Hf6GaPb (space group Pm-3)
functional: DFT-PBE
crystal density: 12.98 g/cm³
mean NN distance: 2.837 Å
unit-cell parameter a: 5.565 Å
mean distance between the hafnium site and the 14 closest atoms: 3.234 Å

SnB2CGe (space group #46), at 9 gigapascals
functional: DFT-PBEsol
crystal density: 5.813 g/cm³
mean NN distance: 1.808 Å
mean distance between the tin site and the 14 closest atoms: 2.870 Å